Within CCSD(T)//PBE0-D3(BJ), the gas-phase reaction Al(CH3)Cl2 → Al(CH3)Cl + Cl (remark: not checked against measurements) is found to have a ΔH_298K of reaction of 493.6 kJ mol⁻¹.

Within harmonic transition-state theory on r2SCAN+rVV10//rev-vdW-DF2, *SiI₃N(C(CH₃)(NCH₃))(CH₃) → *Me-amd + *SiI₃ on CoSi₂(111) (Si-term.) (Me-amd: N,N'-dimethylacetamidinate) (remark: the same calculation in rev-vdW-DF2 missed its lab check on barriers; a lower, chelated state may have been missed; only an estimate, as no saddle converged) is found to have a log10 of the forward rate constant in s⁻¹ at 200 °C of 6.3, a log10 of the forward rate constant in s⁻¹ at 300 °C of 7.4 and a log10 of the forward rate constant in s⁻¹ at 400 °C of 8.2.

Within PBEsol ΔSCF on r2SCAN+rVV10 geometries, a C atom (in C6H18HfN3; bonded to 3 H and N; C-N 1.47 Å; one of 5 alike) of the adsorbed product of the step Hf(NMe2)4 → Hf(NMe2)3* + NMe2* on bare Rh(111) (coverage 1.01 per nm²) (remark: not checked against measurements; the product may have lower forms) is found to have a C 1s CLS (reference: C bonded to 3 H and N in gaseous Hf(NMe2)4, adsorbate-free surface WF added) of -0.43 eV.

AlH(CH2CHCH2) adsorbed on Al/Co-terminated CoAl(110) was studied in rev-vdW-DF2, where its q_ads (Bader) equals 0.19 e, its ΔΦ_ads at an area of 0.91 nm² per adsorbate equals -1.06 eV and its top harmonic vibrational frequency of the adsorbed species equals 3062 1/cm.

Within LAK on r2SCAN geometries, an O atom (bonded to 1 In, 1 Ga and 2 Zn; 3.60 Å from the defect) at an O vacancy (charge +2; the missing O was bonded to 1 Ga and 3 Zn; nearest metals Zn at 2.1 Å, Zn at 2.1 Å, Ga at 2.1 Å, Zn at 2.3 Å and Ga at 3.1 Å) in glassy InGaZnO₄ (remark: such values missed their lab check; a learned potential made the glass) is found to have a ¹⁷O NMR quadrupolar coupling parameter C_Q of 2.87 MHz.

An O vacancy holding one H (charge 0; as H on metal; the missing O was bonded to 1 In, 1 Ga and 1 Zn; nearest metals Ga at 1.9 Å, In at 2.0 Å, Zn at 2.3 Å, In at 2.8 Å and Ga at 3.0 Å) in amorphous InGaZnO_x (In/Ga/Zn molar ratio 3/2/1) was studied in LAK on r2SCAN geometries (remark: not checked against measurements; a learned potential made the glass; it may ionize in a larger cell; this form is never the stable one in HSE06), where its rms width of the whole ESR spectrum from In, Ga and H hyperfine coupling equals 493.6 mT, its rms EPR linewidth ΔB_rms (whole pattern, In, Ga and H hyperfine structure, top-contributing nucleus left out) equals 80.1 mT and its normalized participation ratio of the spin density (~170-atom cell) equals 0.037.

Within r2SCAN meta-GGA, phosphorus substituted for nickel at the (101) twin boundary in MnP-structured NiSi (1.98 solute atoms per nm²) (remark: a lower structure may exist) is found to have a smallest distance between an phosphorus atom and any nickel atom of 2.21 Å, a smallest distance between an phosphorus atom and any silicon atom of 2.34 Å, a Bader charge of the P solute of -0.82 e and a GB expansion along the plane normal, referenced to the clean GB of 0.05 Å.

the Sr–Tc pair (neutral atoms, isolated) (lowest electronic state found, relative to the separate atoms) was studied in scalar-relativistic MP2 (remark: not checked against measurements), where its interaction energy at a separation of 1.8 Å equals 3.274 eV and its interaction energy at a separation of 2.4 Å equals 0.365 eV.

1T-CoTe₂ (r2SCAN structure) was studied in LAK + Boltzmann transport with a constant relaxation time (remark: the same calculation in r2SCAN missed its lab check on Hall coefficients for a constant mean free path; without dispersion, so weakly bound layers or chains may lie too far apart; so anisotropic that a polycrystal's value can lie far from the mean), where its ordinary low-field Hall coefficient R_H for B ∥ a at 295 K (negative for electrons) equals 2.65 ×10⁻¹⁰ m³/C, its low-field ordinary Hall coeff. (295 K, B ∥ c, n-type negative) equals 3.32 ×10⁻¹⁰ m³/C and its low-field ordinary Hall constant at 295 K, averaged over field directions (positive if hole-like) equals 2.87 ×10⁻¹⁰ m³/C.

The V_W–O complex in WC in P6̄m2 (O next to 5 W and 1 C, host C displaced off the lattice sites) was studied in r2SCAN meta-GGA (remark: rough, from a coarse k-mesh), where its relaxation volume equals -0.9 Å^3.

Within ωB97M-V//ωB97X-D3(BJ), the gas-phase dissociation PdOBr⁻ → PdO⁻ + Br (remark: not checked against measurements) is found to have a fragmentation energy at 0 K of 4.22 eV.

Within r2SCAN with HSE06 band edges, interstitial boron (Bᵢ) in AlAs (remark: a lower state may be missing) is found to have a lowest charge state that is stable of -1 e.

the Σ19 (532)[-111] symmetric tilt grain boundary in diamond-cubic Si was studied in r2SCAN meta-GGA, where its shortest Si-Si distance equals 2.28 Å.

Within r2SCAN meta-GGA, Si₃N₄ in P6₃/m (β-Si3N4-type structure, in compression along [2-1-10], other stresses relaxed) (remark: the structure may change to another form before the highest stress) is found to have a strain energy at 18.5% compressive strain of 333.9 meV per atom, a strain energy at 19% compressive strain of 350.5 meV per atom, a strain energy at 20% compressive strain of 384.2 meV per atom, a strain energy at 22% compressive strain of 455.4 meV per atom, a strain energy at 24% compressive strain of 531.3 meV per atom and a strain energy at 25% compressive strain of 571.0 meV per atom.

The reaction [CHO2]* + HfCl4 → Cl* + [CHO2]HfCl3 at a full inhibitor layer of HCOOH (bound by HCOOH + OH* → CHO2* + H2O; 4.1 per nm²), less one molecule per cell, on amorphous SiO2 with 4.1 OH per nm² (1.45 nm² cell) was studied in ωB97M-V//r2SCAN+rVV10 (remark: not checked against measurements; an unconfirmed saddle; one patch of a glass that a learned potential made; the slab has a lower form), where its ΔE‡ relative to the separated reactants equals -0.48 eV and its reaction barrier from the adsorbed state equals 0.76 eV.

Within r2SCAN+rVV10, rutile TiO₂ codoped with 1 Lu_Ti and 1 F_O per 8 f.u. (lowest arrangement found, stress-free, space group Imm2, the ideal rutile cell's axes a ≤ b) (remark: not checked against measurements; undoped rutile TiO2 comes out much too soft; includes local shifts around the defects) is found to have a site-averaged Ti polar displacement δ_a of 0.027 Å, a mean polar off-centring of titanium along the b axis of 0.027 Å, an average polar shift of Ti in the c direction of 0.000 Å and a formal-charge ionic polarization of 5.5 μC cm⁻².

Within DFT-LDA, polar orthorhombic (Pca21) Hf₀.₅Zr₀.₅O₂ with Ti on 6.25% of the cation sites ((111) film at 0% biaxial strain, one quasi-random Hf15Zr15Ti2O64 cell) (remark: not checked against measurements) is found to have a mean static dielectric constant at fixed strain of 24.5, an out-of-plane static relative permittivity of the film, strain-clamped of 24.5, a mean optical dielectric constant of 5.48, a low-frequency dielectric constant along [100], the long axis, at constant strain of 21.6, a low-frequency dielectric constant along [010], clamped cell of 27.3 and a static dielectric constant parallel to the polarization axis c at constant strain of 24.7.

An O atom (bonded to 2 In, 1 Ga and 1 Zn; 3.97 Å from the defect) at interstitial H (charge +1; as a hydroxyl; nearest metals Zn at 2.4 Å, Zn at 2.6 Å, In at 2.7 Å, In at 2.9 Å and Zn at 3.0 Å) in amorphous InGaZnO_x (In/Ga/Zn molar ratio 5/1/6) was studied in r2SCAN meta-GGA (remark: such values missed their lab check; a learned potential made the glass), where its ¹⁷O NMR quadrupolar coupling parameter C_Q equals -2.29 MHz and its EFG asymmetry parameter η equals 0.59.

InP (space group F-43m) doped with 6.1×10²⁰ cm⁻³ Te occupying 3.12% of the P sublattice (periodic array of neutral dopants, at the undoped r2SCAN+rVV10 lattice, site symmetry -43m) was studied in r2SCAN meta-GGA (remark: not checked against measurements), where its mean nearest-neighbour distance of tellurium equals 2.843 Å, its shift of Te away from its nominal lattice site equals 0.00 Å and its mean undoped-host bond length at the substitution site equals 2.549 Å.

Mo6 cluster on Ag(111) (unreacted with the surface) was studied in DFT (PBEsol) (remark: the same calculation in r2SCAN+rVV10 missed its lab check; rests on an intact structure that is metastable against reacting with the surface), where its energy of the heaped or upright form less the flat-lying form equals -0.06 eV.

The reaction O-H* + Ru(tmm)(CO)3 → O-Ru(CO)3(tmm·H)* (Ru(tmm)(CO)3 = tricarbonyl(trimethylenemethane)ruthenium) at a full inhibitor layer of butylphosphonic acid (bound by BuPO3H2 + OH* → PC4H10O3* + H2O; 4.5 per nm²) on m-ZrO₂(1̄11) hydroxylated with 4.5 bridging OH nm⁻² (1.33 nm² cell, gas at 10 Pa) was studied in transition-state theory on optB88-vdW//r2SCAN+rVV10 (remark: not checked against measurements; a structure isn't fully relaxed; from a constrained structure, not a true saddle; other bonds change too; the reference layer relaxed to a lower form; with estimated vibrations), where its log10 of the rate constant from the adsorbed state in s⁻¹ at 250 °C equals -57.4.

Within r2SCAN+rVV10 with HSE06 band edges, interstitial Na in α-GeTe in R3m (with the pure elements as reservoirs) (remark: a lower state may be missing; not checked against measurements) is found to have a defect formation energy with E_F halfway between the VBM and CBM of 0.28 eV and a q minimizing the formation energy E_f(q) at E_F = E_g/2 above the VBM of 1 e.

Within r2SCAN-D4//ωB97X-D3(BJ), dissociative electron attachment to gas-phase PH(OH) yielding H⁻ and P(OH) (remark: not checked against measurements) is found to have a thermochemical threshold E_th(0 K) of 2.38 eV.

Within r2SCAN-D4//ωB97X-D3(BJ), the reaction SbCl₂(SH)(g) → SbCl₂(g) + SH(g) (remark: not checked against measurements) is found to have a BDE(0 K) of 2.54 eV.